Formula, Space group, System, Theory, Remark, Result
polar orthorhombic (Pca21) Hf₀.₅Zr₀.₅O₂ with Si on 6.25% of the cation sites, -, "(001) film, -3% biaxial strain, Hf₁₅Zr₁₅Si₂O₆₄ SQS cell, homogeneous polarization switching via Pbcm with O crossing the cation planes", r²SCAN+rVV10, this method missed its lab check; real films switch at far lower fields, "intrinsic coercive field from the maximum slope of the switching path, forward 25.5 MV/cm; Ec (intrinsic, max. path slope, backward) 19.7 MV/cm"
C₂H₆ on hydroxylated anatase TiO₂(001) with 4.7 terminal OH per nm², -, "not dissociated, surface concentration 0.78E14 cm-2", ωB97M-V//r²SCAN+rVV10, not checked against measurements; the real surface's reconstruction is left out, binding energy to the surface (negative if bound) -0.28 eV
gaseous WHCl3, -, name: trichlorohydridotungsten, PBE0-D3(BJ)//ωB97X-D3(BJ), not checked against measurements, vertical ionization energy 8.44 eV; IE_ad 8.21 eV; electron affinity at the fixed neutral geometry 1.39 eV; adiabatic electron affinity (AEA) 1.82 eV; anion vertical detachment energy 2.53 eV
GaSb (gallium antimonide), -, "interstitial oxygen, μi = μi(pure element) for every species", r²SCAN+rVV10 with HSE06 band edges, an unsure finite-size correction; a lower state may be missing; not checked against measurements, defect formation energy E^f for a mid-gap Fermi level -1.24 eV; preferred defect charge q with the electron chemical potential at mid-gap 0.00 e
GaAs (gallium arsenide), -, "magnesium-on-gallium substitution, charge state -1", r2SCAN, such values missed their lab check; one k-point can split like atoms by about 0.3 eV, "initial-state As 3d BE shift vs. the perfect crystal (avg. of 4 atoms, 2.5 Å from defect center) -0.75 eV"
rutile-phase TiO₂ containing 1 Sc and 1 Ta in place of Ti atoms per 8 formula units, -, "most stable configuration found, cell and ions fully relaxed, Cm symmetry", DD-PBE0 on r²SCAN+rVV10 geometries, not checked against measurements; functionals give different space groups, calculated band gap Eg 3.32 eV
rutile TiO2 with 2 Ba for Ti and 2 O vacancies in 8 formula units, -, "lowest arrangement found, stress-free, space group Ima2, the ideal rutile cell's axes a ≤ b", PBEsol, not checked against measurements; the rutile cell is probably only metastable; the rutile cell is partly reconstructed; functionals give different space groups, lattice parameter along the a axis 4.871 Å; unit-cell dimension b 4.871 Å; lattice parameter c 3.427 Å; formula-unit volume 38.93 Å^3; largest cell-angle deviation Δθ_max from 90° 16.8 deg
wurtzite GaN with Sr on 4.17% of the cation sites and Zr on 4.17% of the cation sites, -, "stress-free, one quasi-random Ga44Sr2Zr2N48 cell, single domain", HSE06, not checked against measurements, "e33 piezoelectric coefficient 0.96 C/m2; e31 piezoelectric coefficient -0.42 C/m2; e15 piezoelectric coefficient -0.30 C/m2; e31,f -0.71 C/m2"
rhombohedral B₁₃C₂, No. 166, -, r2SCAN, -, lattice parameter a (hexagonal setting) 5.646 Å; hexagonal lattice constant c 12.091 Å
a-SiO₂ surface with OH coverage of 4.1 nm⁻², -, "etch step (*O)SiF3 + H2(g) → *OH + SiHF3(g) (H2 breaking the last Si-O back bond; once the site has reacted with 2 HF), Si site with initial Si-F bond lengths of 1.56, 1.57 and 1.57 Å and Si-O of 1.60 Å, cleavage of the 1.60 Å bond, 1.45 nm² surface cell", transition-state theory on r²SCAN+rVV10, "this method missed its lab check on barriers; one patch of a glass that a learned potential made; one site of one small amorphous model; the surface is metastable, as it has a lower form", "log10 reaction rate (s⁻¹ per free site, from gas, 1 Torr, 25 °C) -36.3; log10 reaction rate (s⁻¹ per free site, from gas, 1 Torr, 250 °C) -19.1; log10 reaction rate (s⁻¹ per free site, from gas, 1 Torr, 600 °C) -10.0"
"GaN(0001), with OH on three in four of the top Ga atoms and H2O on the rest, after replacing 8.6 OH per nm² by F", -, 1.05 nm² cell, r²SCAN+rVV10, the polar slab has an unscreened field; the starting surface has a lower form, back-bond scission count per cell 0.0
gadolinium-doped wurtzite GaN (33.3% of cation sites), -, "(0001) film, biaxial strain ε = +2%, one quasi-random cation arrangement in a Ga₃₂Gd₁₆N₄₈ cell", r²SCAN+rVV10, -, effective coordination of Ga atoms 3.9; mean bond length around Ga 1.989 Å; effective coordination of Gd atoms 4.1; mean bond length around Gd 2.282 Å; effective coordination of N atoms 3.5; mean bond length around N 2.039 Å
anatase TiO₂ co-doped with 2 Al and 1 Mo on Ti sites per 8 formula units, -, "stress-free monoclinic cell (Cm), most stable ordering examined, axes of the anatase prototype with a ≤ b, constant-strain values for one domain at 0 K", PBEsol, the same calculation in r2SCAN+rVV10 missed its lab check, Tr(ε_static)/3 34.1; static relative permittivity along the a axis 36.5; static dielectric constant along b 41.6; static dielectric constant along c 24.3
GaAs (F-43m) with Be replacing 3.12% of the Ga atoms (6.9×10²⁰ cm⁻³), -, "periodically repeated neutral dopants, lattice constants fixed at the undoped r2SCAN values, no SOC", TASK on r²SCAN geometries, not checked against measurements, valence band maximum minus Fermi energy for the pristine crystal with an equal number of holes in the rigid-band picture 0.236 eV; D(EF) for rigid bands of the pure host at matched hole density 4.6e+21 per eV per cm³
Si, -, "gallium substitutional adjacent to interstitial carbon, overall spin moment 1 μB when the defect charge is 0, 0 μB when it is -1, metastable arrangement when it is -1", r²SCAN + one-dimensional multiphonon theory with HSE06 coupling, "such values missed their lab check badly, and real capture can be far faster", direct MPE electron capture cross section at 300 K (initial charge 0) 1.5e-15 cm²
non-crystalline Ga₂O₃, -, "Ga atom (bonded to 4 O; to 5 O without the defect; 2.12 Å from the defect) at an O vacancy (charge 0; the missing O was bonded to 4 Ga; nearest metals Ga at 1.4 Å, Ga at 2.0 Å, Ga at 2.1 Å, Ga at 2.2 Å and Ga at 3.4 Å)", r2SCAN, such values missed their lab check; a learned potential made the glass, ⁷¹Ga C_Q -17.6 MHz; EFG asymmetry parameter η 0.66